Simulation summary

formula & space group & method & mean atomic volume [A^3/atom] \\
\hline
AlBN2 & R3m, no. 160 & PBE & 8.4 \\